Simulation summary

Ni3PtS6 [R32, #155]; r2SCAN+rVV10; mean atomic volume: 15 Å3/atom